[r²SCAN+D3(BJ)] La2PbI2 (lanthanum lead iodide) in No. 166, isolated sheet, 1-layer slab: cleavage energy = 0.20 J m⁻²
[rVV10] PoBiBr in No. 156, isolated sheet, thickness of 3 layers: cleavage energy = 0.59 J m⁻²
[r²SCAN+D3(BJ)] VTe2 (vanadium telluride) in No. 160, isolated sheet, thickness of 3 layers: cleavage energy = 0.42 J m⁻²
[rVV10] PbI2 (lead iodide) in No. 156, isolated sheet, 1-layer slab: cleavage energy = 0.25 J m⁻²
[rVV10] ZrSSe in Pmn21, sheet, 5 layers: cleavage energy = 0.38 J m⁻²
[SevenNet-0+D3(BJ) (machine-learned potential)] SnGeS2Se2 in Cm, sheet, 2 layers: cleavage energy = 0.29 J m⁻²
[r²SCAN+rVV10] Ni5GeS2 in No. 139, isolated sheet, thickness of 2 layers: cleavage energy = 0.50 J m⁻²
[r²SCAN+rVV10] Fe2Ga2S5 in P-3m1, sheet, 2 layers (remark: not the ground state): cleavage energy = 0.26 J m⁻²
[rVV10] ScTeI in No. 156, isolated sheet, thickness of 4 layers: cleavage energy = 0.40 J m⁻²
[HSE06+D3] ZrSn3Se8 (zirconium tin selenide) in No. 10, isolated sheet, thickness of 2 layers: cleavage energy = 0.23 J m⁻²
[r²SCAN+D3(BJ)] BiSb2GaTe6 in No. 8, isolated sheet, thickness of 2 layers: cleavage energy = 0.32 J m⁻²
[PET-OMAD-S+D3(BJ) (machine-learned potential)] ZnB2C8N8 in P-3m1, sheet, 1 layer: cleavage energy = 0.34 J m⁻²
[r²SCAN+D3(BJ)] TaPtSe2Te2 in No. 6, isolated sheet, 1-layer slab: cleavage energy = 0.42 J m⁻²
[PET-MAD-S 1.6+D3(BJ) (machine-learned potential)] As2O3 in No. 5, isolated sheet, 1-layer slab: cleavage energy = 0.21 J m⁻²
[rVV10] HfZrVS6 (hafnium zirconium vanadium sulfide) in No. 8, isolated sheet, 1-layer slab: cleavage energy = 0.40 J m⁻²
[HSE06+D3] HgTeSe2 in C2/m, sheet, 5 layers: cleavage energy = 0.40 J m⁻²
[r²SCAN+D3(BJ)] Mo2VS3Se3 in Cm, sheet, 2 layers: cleavage energy = 0.49 J m⁻²
[rev-vdW-DF2] ZrSe5 (zirconium selenide) in No. 63, isolated sheet, thickness of 2 layers: cleavage energy = 0.25 J m⁻²
[r²SCAN+rVV10] Zr2TiMoSe8 in C2/m, sheet, 2 layers: cleavage energy = 0.39 J m⁻²
[DFT (LDA)] YFBr2 in No. 194, isolated sheet, 1-layer slab: cleavage energy = 0.19 J m⁻²
[HSE06+D3] TiSnPt2Se8 (titanium tin platinum selenide) in No. 8, isolated sheet, thickness of 3 layers: cleavage energy = 0.25 J m⁻²
[r²SCAN+D3(BJ)-ATM+SOC] NbS2F2 in No. 2, isolated sheet, thickness of 2 layers: cleavage energy = 0.24 J m⁻²
[HSE06+D3] Bi2Sb2S3Te3 in No. 10, isolated sheet, 1-layer slab: cleavage energy = 0.23 J m⁻²
[rVV10] CoPtSe4 (cobalt platinum selenide) in No. 10, isolated sheet, 1-layer slab: cleavage energy = 0.79 J m⁻²